trigonal As1 Ga1 In2 Sb2 (space group P3m1, No. 156), aluminum-on-indium substitution (next to 3 As and 1 Sb), 1 in 8
functional: LDA
substitution energy E_sub: -0.2 eV